Calculated properties

## ordered Hf0.5Zr0.5Se2 (space group I-4m2)
MACE-MPA-0 (machine-learned potential) results
formation energy per atom: -1.18 eV atom⁻¹

## Ti2CoAl3 (space group P4mm)
GGA-PBE results
remark: doubtful: it includes the strain energy of another functional's geometry
formation energy per atom: -0.30 eV atom⁻¹

## Pb8SeS3Te4 (space group R-3m)
MACE-MPA-0 (machine-learned potential) results
formation energy per atom: -0.48 eV atom⁻¹

## In4GaSb3As2 (space group Cm)
SCAN results
remark: doubtful: it includes the strain energy of another functional's geometry
formation energy per atom: -0.21 eV atom⁻¹

## SnSiO4 (space group C2221)
GGA-PBEsol results
formation energy per atom: -2.08 eV atom⁻¹

## Hf4Ta3NbRe4 (space group P2/m)
SevenNet-0 (machine-learned potential) results
formation energy per atom: -0.21 eV atom⁻¹

## ordered Sn0.25Ge0.125Si0.625 (space group Pm)
LDA results
formation energy per atom: 0.09 eV atom⁻¹

## CoPd3Ni2 (space group C2/m)
LDA results
formation energy per atom: 0.10 eV atom⁻¹

## HfTiN2 (space group P-6m2)
GGA-PBE results
remark: doubtful: it includes the strain energy of another functional's geometry
formation energy per atom: -1.76 eV atom⁻¹

## Cs3RbAu7Sn2 (space group R3m)
GGA-PBEsol results
formation energy per atom: -0.32 eV atom⁻¹

## Hf6O (space group P-31c)
GGA-PBEsol results
formation energy per atom: -0.83 eV atom⁻¹

## Zn3Se2S (space group Imm2)
GGA-PBE results
formation energy per atom: -0.73 eV atom⁻¹